Q: What does DFT-PBEsol give for SnSiO4 (C2) (+0.8% uniaxial strain along [010])?
A: The electron effective mass is 0.64 m0.

Task: estimate the WC result for HfSiO4 (P-421m, No. 113) (5 GPa).
Answer: electron effective mass 1.50 m0

Task: estimate the PBE+D3(BJ) result for K5Sr2As3 (I4/mmm, No. 139) (remark: doubtful: the gap is so narrow that the bands may be inverted).
Answer: electron effective mass 0.12 m0

Q: What does DFT (r2SCAN) give for GeSi2N4 (R3m, No. 160) (16 GPa)?
A: The electron effective mass is 0.36 m0.

Task: estimate the DFT-PBE result for LuY2O4Cl (P4/mmm, No. 123) (9 GPa).
Answer: electron effective mass 0.53 m0

Q: What does PBE+D4 give for cubic perovskite CsCdF3 (Pm-3m, No. 221)?
A: The electron effective mass is 0.41 m0.

Task: estimate the rev-vdW-DF2 result for ordered InSe0.75S0.25 (P3m1, No. 156) (remark: doubtful: the gap is so narrow that the bands may be inverted).
Answer: electron effective mass 0.06 m0

Q: What does r2SCAN+D3(BJ) give for YSc2Ga2N5 (Imm2, No. 44)?
A: The electron effective mass is 0.36 m0.

Task: estimate the DFT-PBEsol result for ordered In0.75Ga0.25P (R3m, No. 160) (ε_biax = -0.8% in the (0001) plane).
Answer: electron effective mass 0.07 m0

Task: estimate the DFT-PBEsol result for GaSc5N6 (P-6m2, No. 187).
Answer: electron effective mass 0.51 m0

Q: What does revPBE+D3(BJ) give for Sb2SSeTe (R3m) (+1.5% biaxial strain in the (0001) plane, other dimensions held)?
A: The electron effective mass is 0.33 m0.

Q: What does DFT-PBEsol give for wurtzite-derived ZnSiN2?
A: The electron effective mass is 0.33 m0.

Q: What does DFT-PBEsol give for Li2CdGeO4 (C2/m, No. 12)?
A: The electron effective mass is 0.36 m0.

Q: What does DFT-PBEsol give for a 2D slab of PbSe (-1% in-plane uniaxial strain perpendicular to the shortest lattice vector)?
A: The electron effective mass is 0.11 m0.

Task: estimate the r2SCAN+D4 result for ordered In0.5Ga0.5S (R3m, No. 160) (+2% biaxial strain parallel to (0001), zero out-of-plane strain).
Answer: electron effective mass 0.18 m0

Task: estimate the DFT-PBEsol result for ordered ZnSe0.25Te0.75 (P-4m2, No. 115).
Answer: electron effective mass 0.09 m0

Task: estimate the r2SCAN+rVV10 result for Sc2GeSiO7 (Cm, No. 8) (ε_biax = -0.8% in the (001) plane).
Answer: electron effective mass 2.19 m0

Q: What does mBJ give for Ga2Al2SnO8 (C2/m) (+3% uniaxial strain along [001])?
A: The electron effective mass is 0.43 m0.

Q: What does PBE+D3(BJ) give for CdSn3O4 (P4mm, No. 99)?
A: The electron effective mass is 0.93 m0.

Q: What does DFT (r2SCAN) give for wolframite-type MgWO4 (P2/c, No. 13) (ε_biax = +1.6% in the (100) plane)?
A: The electron effective mass is 2.33 m0.

Q: What does WC give for Cu4SiCO6 (C2)?
A: The electron effective mass is 0.92 m0.

Task: estimate the DFT-PBEsol result for Ba2YInSe5 (Cmc21, No. 36).
Answer: electron effective mass 0.20 m0

Task: estimate the revPBE result for NiO (R-3m, No. 166) (+1.2% [0001] uniaxial strain) (remark: doubtful: the k-points may have missed a band edge, or a crossing of bands).
Answer: electron effective mass 1.00 m0

Task: estimate the DFT-PBE result for TiO2 (P63/mmc, No. 194).
Answer: electron effective mass 1.02 m0
When TiO2 (anatase, I41/amd) is measured, the electron mass is 1 m_e (smallest effective mass, slightly oxygen-deficient).